Simulation summary

Mn3S4 (#12) / r²SCAN / net moment: 0.0 μB/atom
LaAl3(BO3)4 (R32) / r²SCAN / net moment: 0.0 μB/atom
Fe2O3 (P-1) / r²SCAN / net moment: 0.0 μB/atom; vs experiment: Fe2O3 (maghemite (γ)): saturation moment per atom = 0.472 μB (0 K)
AuCO3Rb (#69) / HSE06+D3 / net moment: 0.0 μB/atom
Ni2YZn7 (#191) / r²SCAN / net moment: 0.0 μB/atom
BaC2CaO6 (#176) / r²SCAN / net moment: 0.0 μB/atom
AlHTe (#24) / r²SCAN / net moment: 0.0 μB/atom
Lu4Rh7Ge6 (Im-3m) / r²SCAN / net moment: 0.0 μB/atom
CrF6Pd (#2) / r²SCAN / net moment: 0.0 μB/atom
CuPt-ordered InGaP2 (R3m) / HSEsol / net moment: 0.0 μB/atom
rock-salt SSc / r2SCAN+D4 / net moment: 0.0 μB/atom
CsNa2BP2 (I4/mmm) / r2SCAN+rVV10 / net moment: 0.0 μB/atom